Calculated properties

Calculations on monoclinic CsRb$_{3}$Pt$_{2}$Bi$_{2}$Sb$_{2}$ [Cm] (2 + 2 superlattice) with HSE06 hybrid DFT yield a theoretical band gap E$_{g}$ of 1.00 eV. Calculations on cubic ZrPtNiCd [F$\bar{4}$3m] with GGA-PBEsol yield a volumetric mass density of 11.63 g/cm3, a mean nearest-neighbor separation of 2.768 Å, a unit-cell parameter a of 6.393 Å and a mean bond length at the Zr site for 12-fold coordination of 2.911 Å. Calculations on monoclinic CoPdSi$_{2}$ [P2$_{1}$/m] (1 + 1 superlattice) with r2SCAN meta-GGA yield a DOS near E$_{F}$ (about ±0.4 eV) of 0.276 states/eV per atom. With PBEsol+SOC, we obtain for a sheet of Mn2Ga2Se5 (remark: not the ground state) a DOS near E$_{F}$ (about ±0.2 eV) of 0.238 states/eV per atom, a largest atomic spin magnetic moment of 4.184 μ_B and a magnitude of the largest atomic orbital magnetic moment of 0.018 μ_B. Calculations on monoclinic Sc$_{3}$Zr [P2$_{1}$/m] with DFT-LDA (remark: doubtful: the average over energy may be far from the value at the Fermi level itself, and can even change the other way) yield a DOS near E$_{F}$ (about ±0.4 eV) of 1.574 states/eV per atom. With r2SCAN meta-GGA, we obtain for hexagonal NbMoRu$_{2}$Co$_{2}$ [P$\bar{6}$m2] (1 + 1 superlattice) a volume of 13.3 Å^3/atom. With WC, we obtain for orthorhombic CoNi$_{3}$Se$_{2}$S$_{2}$ [Cmm2] (1 + 1 superlattice) a DOS near E$_{F}$ (about ±0.4 eV) of 0.822 states/eV per atom, a spin polarisation in the vicinity of the Fermi level of 8.30 % and a largest atomic spin magnetic moment of 0.938 μ_B. Calculations on monoclinic Mg$_{3}$Cd$_{3}$S$_{2}$Te$_{4}$ [Cm] with HSE06 hybrid DFT yield an E$_{form}$ of -0.91 eV per atom. With PET-OMAD-S (machine-learned potential), we obtain for tetragonal WPd$_{4}$ [I4/m] a Hill shear modulus of 90.44 GPa, a VRH Young's modulus of 240.3 GPa, a C$_{11}$ of 329.9 GPa, a C$_{12}$ of 162.7 GPa, a C$_{13}$ of 200.2 GPa and a C$_{33}$ of 321.7 GPa. Calculations on a 2D sheet of LaFI$_{2}$ with HSE06+D3 yield an electron affinity of 3.33 eV. With HSE06 hybrid DFT, we obtain for tetragonal Ni$_{2}$Al [I4/mcm] a theoretical band gap E$_{g}$ of 0.00 eV. Calculations on tetragonal MgCdSe$_{2}$ [I$\bar{4}$2d] with HSE06 hybrid DFT yield an E$_{form}$ of -1.08 eV per atom. With GGA-PBEsol, we obtain for orthorhombic PdCd$_{2}$Cu$_{2}$Au$_{2}$ [Pmm2] (1 + 1 superlattice) a DOS near E$_{F}$ (about ±0.4 eV) of 0.311 states/eV per atom. With RPA@r2SCAN, we obtain for hexagonal aluminum antimonide [P6$_{3}$/mmc] an E$_{form}$ of -0.07 eV per atom. When AlSb (zincblende, F-43m) is measured, the formation enthalpy is -50.2 kJ/mol (300 K). Calculations on LiCoIrSi [F-43m] (1 + 1 superlattice) with SevenNet-0 (machine-learned potential) yield a compression modulus of 185 GPa. Calculations on tetragonal MgAl$_{2}$Se$_{4}$ [I$\bar{4}$] with TPSS yield a volume of 25.9 Å^3/atom.